monoclinic TbO(OH): calculated and measured properties

Density. Calculations give 7.19 g/cm³ with r²SCAN+rVV10, 7.11 g/cm³ with r²SCAN, 7.213 g/cm³ with GGA-PBEsol and 7.1 g/cm³ with rev-vdW-DF2. Measurements give 6980 kg/m³, or 6.98 g/cm³ (monoclinic).